Computed values

a-InGaO (In:Ga = 1:1), Ga atom (neighbours O at 1.81, 1.82 and 1.83 Å; nearest metal Ga at 2.71 Å; 1.75 Å from the defect) at an O vacancy (charge +1; the missing O was bonded to 1 In and 2 Ga; nearest metals Ga at 1.7 Å, Ga at 1.7 Å, In at 2.6 Å, In at 3.6 Å and In at 3.9 Å); HSE06 on r2SCAN geometries (remark: not checked against measurements; a learned potential made the glass; this method's Ga and In couplings were 30 to 70% too small in two measured radicals; the isotropic part lacks core polarization; this form is never the stable one in HSE06); isotropic average Tr(A)/3 of the ⁶⁹Ga hyperfine tensor 604 MHz; ⁶⁹Ga principal hyperfine coupling (smallest in magnitude) 549 MHz; principal value of A(⁶⁹Ga) with the second-largest magnitude 552 MHz; ⁶⁹Ga HFC tensor principal value of greatest magnitude 712 MHz
clean (110) surface of RuAl, surface Ru atom (bonded to 6 Al and 4 Ru, and to Cl of the adsorbate; level with the adsorbate-free surface's top heavy atom; one of 2 alike) beside reacted MoCl5 (split into Cl4Mo (on Al and Ru) and Cl (on Al and Ru)), adsorption density 1.00 nm⁻²; r2SCAN+rVV10 (remark: other products may be lower); distance from Ru to its nearest bonded Al neighbour 2.51 angstrom; longest Ru-Al bond distance 2.70 angstrom; d_min(Ru–Ru) 2.97 angstrom; maximum Ru–Ru bond length 3.02 angstrom; r(Ru_surf–Cl_ads) 2.48 angstrom
gas-phase reaction e + Li(OH) → Li⁺ + OH + 2e; ωB97M-V//ωB97X-D3(BJ) (remark: not checked against measurements); thermodynamic threshold (T = 0 K) 9.74 eV
a 2-atom Sb cluster on Cu(111), lowest flat-lying form; r2SCAN+rVV10; r_min(Sb-Sb) within the cluster 2.94 angstrom; d_min to surface Cu 2.56 angstrom; qB(cluster) 0.13 e; cluster net spin magnetic moment from Hirshfeld analysis 0.0 μ_B; E_adh (vs. isolated cluster at its as-adsorbed geometry, positive if bound) 4.85 eV
a free-standing (111) film of 5 cation layers cut from cubic P-43m ZrO2, with 2 × (O replaced by 2 F) on each face per 45 Å² cell; r2SCAN+rVV10 (remark: not checked against measurements; the film left that phase as it relaxed, and what it became depends on the search); average cation Bader charge in cation layer 1 from the surface (averaged over both surfaces) 2.70 e; average cation Bader charge in cation layer 2 from the surface (averaged over both surfaces) 2.68 e; average cation Bader charge in cation layer 3 from the surface (averaged over both surfaces) 2.68 e
bare amorphous InGaZnO4, Si atom (bonded to 4 O, and to O of the surface) of intact adsorbed Si(OEt)4, coverage 0.86 per nm²; r2SCAN ΔSCF on r2SCAN+rVV10 geometries (remark: not checked against measurements; one small patch, and a learned potential made the glass; at best metastable, as a reacted form is lower); core-level Si 2p3/2 binding-energy shift (relative to Si bonded to 4 O in gaseous Si(OEt)4) 0.72 eV; initial-state part of the Si 2p3/2 shift (relative to Si bonded to 4 O in gaseous Si(OEt)4) 1.93 eV; final-state (screening) part of the Si 2p3/2 shift (relative to Si bonded to 4 O in gaseous Si(OEt)4) -1.21 eV
wurtzite ZnO in P6₃mc, hexagonal, Si replacing Zn neighboring a vacant Zn site (Si_Zn–Va_Zn), ground-state configuration along the migration path; GGA-PBEsol (remark: a rival form or path lies close; not checked against measurements); lowest eigenvalue of the elastic dipole tensor in charge state 0 (positive for lattice expansion) -4.3 eV; P2 (q = 0), elastic dipole tensor eigenvalue with P1 ≤ P2 ≤ P3 (positive for expansion) -3.5 eV; P1 in the 0 charge state (elastic dipole principal values ordered P1 ≥ P2 ≥ P3, positive for dilatation of the crystal) -1.1 eV
PF adspecies on the Si termination of CoSi₂(111); rev-vdW-DF2; shortest P-Co distance (adsorbate P, surface Co) 2.29 angstrom; shortest P-Si distance (adsorbate P, surface Si) 2.39 angstrom; length of the F–P bond in the adsorbed state 1.63 angstrom
SiO₂ film on Si₃N₄, N atom (bonded to 3 Si at 1.71 to 1.78 Å; 3.4 Å from the defect's centre; 3.7 Å into the amorphous Si3N4 from the interface) at an N vacancy (charge -3; 5.8 Å into the amorphous Si3N4 from the interface) in a stack; HSE06 (remark: one small model of the interface; atoms move off their sites); ground-state IAO charge of N -1.13 e
TiI₄/β-Si₃N₄(0001) with 6.0 NH₂ and 6.0 NH per nm², coverage 0.67 × 10¹⁴ cm⁻², molecular state; RPBE-D3//r2SCAN+rVV10 (remark: not checked against measurements; a bond of the surface opens); E_ads (negative for stable adsorption) -0.77 eV
Si(111) surface with each outermost Si atom capped by one H atom, reacted acetylacetone (enol) (turned into C5H9O2 (with H from the slab, on Si)), adsorption density 0.87 nm⁻²; r2SCAN on r2SCAN+rVV10 geometries (remark: other products may be lower); ΔE_vac (adsorbate-covered minus adsorbate-free surface) -0.10 eV
hydroxylated α-Al₂O₃(0001) surface with 15.3 bridging OH groups per nm², Ge atom (bonded to 2 Cl, and to O of the surface) of intact adsorbed GeCl2, adsorption density 0.73 nm⁻²; HSE06 ΔSCF on r2SCAN+rVV10 geometries (remark: not checked against measurements; a 3p hole stands in for the 3d one); germanium 3d5/2 core-electron binding energy shift (ΔCEBE) from Ge bonded to 2 Cl in gaseous GeCl₂ -3.19 eV
bond cleavage in C₂H₂* yielding CHC* and H* on the Ni/Si-terminated (111) facet of NiSi decorated with Si adatoms at 13.0 nm⁻², A = 1.16 nm²; harmonic transition-state theory on rev-vdW-DF2 (remark: this method missed its lab check on clean surfaces' barriers); log10 of the forward rate constant in s⁻¹ at 200 °C -2.7; log10 of the forward rate constant in s⁻¹ at 300 °C 0.1; log10 of the forward rate constant in s⁻¹ at 400 °C 2.1; 300 °C reverse rate constant per site at unit coverages, log10(k/s⁻¹) 3.9; log₁₀ of the surface reaction probability per collision from the gas phase at 300 °C 0.0
cyclo[C(CHCH₃)CHCHCHCH](ads) + O(ads) → cyclo[C(CHCH₂)CHCHCHCH](ads) + OH(ads) on Ni(111); r2SCAN+rVV10//rev-vdW-DF2 (remark: not checked against measurements); ΔE of reaction with adsorbates at infinite separation -0.34 eV
second intermediate in the aqueous cleavage of the Si-O bond of Si(OH)3-OAl(OH)2(H2O) (a cluster model of a silicate of Al) by acid hydrolysis with H3O⁺, 3 further explicit waters, etchant at 1 mol/L, associative path; at this point: adduct; ωB97M-V/SMD//B3LYP-D4; Wiberg index of the scissile Si–O bond to the leaving group 0.36; IAO partial charge of the central Si 1.90 e; IAO partial charge of the leaving oxygen atom -0.86 e
gaseous ScH(NH2), name: amidohydridoscandium; ωB97M-V//ωB97X-D3(BJ) (remark: not checked against measurements); adiabatic EA 0.61 eV
4H-SiC, vacant C site neighboring a vacant C site (Va_C–Va_C), 4H polytype, charge +2, on the C site with 4 Si at 1.89 Å and the C site with 4 Si at 1.88 to 1.90 Å, atom: Si with 3 C at 1.84 to 1.87 Å, 2.0 Å from the defect; r2SCAN ΔSCF (remark: such values missed their lab check; the frozen core may make Si's shifts 10 to 20% too large); Si 2p core-level shift relative to the same site in the perfect crystal 0.78 eV; Si 2p core-level shift with respect to the site-averaged pristine bulk value 0.80 eV; initial-state term of ΔEB(Si 2p) (defective minus perfect crystal, same site) 1.41 eV; final-state term of the Si 2p CLS (referenced to the equivalent site in the defect-free bulk) -0.63 eV
gas-phase reaction Rh(allyl)3 + H2 → Rh(allyl)2H + propene; PBE0-D3(BJ) (remark: not checked against measurements; oxidative addition wasn't searched); one-step activation enthalpy at 298 K relative to the separated reactants 89.2 kJ mol⁻¹; entropy of activation at 298 K and 1 bar (elementary step, from separated reactants) -109 J/(mol K)
InF⁻ + F dissociation channel of electron attachment to an isolated InF₂ molecule; B2GP-PLYP-D3(BJ)//ωB97X-D3(BJ) (remark: not checked against measurements); thermodynamic threshold (T = 0 K) 2.28 eV
amorphous HfO₂ with 6.7×10¹⁴ F atoms/cm², ligand transfer F* + SiBr4 → Br* + SiFBr3, which hands Br to a top Hf atom (originally bonded to 5 F and 1 O), cell area 1.19 nm²; HSE06-D3(BJ)//r2SCAN+rVV10 (remark: not checked against measurements; one patch of a glass that a learned potential made; the surface is metastable, as it has a lower form); adsorption energy of the reactant in the initial state, negative when bound -0.96 eV; E_rxn, isolated reactants to isolated products -0.30 eV; energy of reaction from the isolated reactants to the adsorbed products, without desorption -1.12 eV; ΔE_des of the gaseous product 0.82 eV
perovskite BaTiO₃ with 1 N and 1 F both substituting for O per 8 formula units, lowest-energy config. found, stress = 0, SG Cm, pseudocubic a ≤ b ≤ c; GGA-PBEsol (remark: not checked against measurements; the cell is polar, so this may be a frozen ferroelectric's response; includes local shifts around the defects); ionic polarisation using formal charges 19.0 μC/cm²
extra Ga atom in organosilicate glass (SiCOH) with CH₂ as a quarter of its bridges, Fermi level in the centre of the gap; DD-PBE0 on r2SCAN geometries (remark: not checked against measurements; the glass is a bond-switching model); thermodynamically stable charge state 1 e
second activated complex formed when an aqueous HF₂⁻ ion cleaves the indium–nitrogen bond of the InN model compound In(OH)₂(H₂O)-NHIn(OH)₂(H₂O), 3 further explicit waters, etchant at 1 mol/L, a path on which the metal first binds the new group; at this point: In-F forms; B3LYP-D4/C-PCM; In-N bond distance (bond to the leaving group) 2.185 angstrom; magnitude of the imaginary wavenumber 89 cm^-1; In···F distance for the bond being formed 3.011 angstrom; attack angle relative to the bond to the leaving group 164 °
the reaction PhEt* + O* → cyclo[C(CHCH3)CHCHCHCHCH]* + OH* on Mo(110), PhEt: ethylbenzene; RPBE//rev-vdW-DF2; activation barrier with respect to the separately adsorbed reactants 1.50 eV
methylated a-SiO₂ representing SiOCH, with surface densities of 2.8 nm⁻² for Si-CH₃ and 1.4 nm⁻² for OH, reaction O-H* + HfI4 → O-HfI3* + HI, supercell area of 1.45 nm²; ωB97M-V//r2SCAN+rVV10 (remark: not checked against measurements; one patch of a glass that a learned potential made; the slab may have a lower form); reaction energy from the separated reactants to the adsorbed products -0.96 eV; ΔE, separated reactants → separated products -0.52 eV; reaction energy from the separated reactants to the separated products, with the surface annealed -0.71 eV; energy required to desorb the gaseous product 0.43 eV
amorphous In-Ga-Zn oxide (In:Ga:Zn = 4:1:1), O atom (bonded to 3 In and 1 Ga at 1.85 to 2.54 Å), defect-free, quenched sample 1; r2SCAN with semicore states (remark: such values missed their lab check; a learned potential made the glass); electric quadrupole coupling constant C_Q of the O-17 nucleus -2.18 MHz
bare ruthenium(0001), reaction [C6H13S]* + RuO4 → [C6H13S]ORuO3* at a full inhibitor layer of hexanethiol (bound by HexSH → C6H13S* + ½ H2; 5.7 per nm²), supercell area 1.57 nm², p_gas = 10 Pa; transition-state theory on r2SCAN+rVV10 (remark: not checked against measurements; each molecule is taken to wait as the bound ion; from a constrained structure, not a true saddle; the top may be a constrained point on the way into the layer; with estimated vibrations); decadic logarithm of the reverse reaction rate constant, k in s⁻¹, at 250 °C -2.3; log10 of the reaction probability at 250 °C -0.4
gaseous In(NH2)2, name: diamidoindium; ωB97M-V//ωB97X-D3(BJ) (remark: not checked against measurements); VIE 7.71 eV; adiabatic ionization potential 6.63 eV; vertical electron affinity 1.37 eV; adiabatic EA 1.81 eV; vertical electron detachment energy of the anion 2.09 eV
3-layer stack of InSe in AbbA CaaC AbbA stacking, stacking sequence read from the bottom up, capital letters denote anions; r2SCAN+rVV10 (remark: not checked against measurements); Eb per interface 14.85 meV Å⁻²; dipole potential step (upper vacuum relative to lower vacuum) 0.0 mV; vertical electric polarisation P_2D (upwards taken as positive) 0.000 pC/m
a (110) superlattice of rutile TiO2 and HfO2, 2 and 1 cation planes in turn, stress-free, space group P-1, the ideal rutile cell's axes a ≤ b; GGA-PBEsol (remark: not checked against measurements; the rutile cell can't hold a distortion that may lower it); lattice parameter along the a axis 4.699 angstrom; unit-cell dimension b 4.709 angstrom; c lattice parameter 3.055 angstrom; volume per f.u. 33.78 Å³; maximum deviation of the cell angles from 90° 1.6 °
aqueous [SiO(OH)3]⁻, tetrahedral, singlet; B3LYP-D4/C-PCM with no outer waters; max. harmonic vib. freq. 3828 cm^-1
rhombohedral BaTiO₃, Ge replacing Ba (Ge_Ba), using elemental reference phases for the atomic chemical potentials; rev-vdW-DF2 with HSE06 band edges (remark: not checked against measurements); ΔHf (EF = E_VBM + Eg/2) 4.94 eV; stable charge state q at midgap EF 0.00 e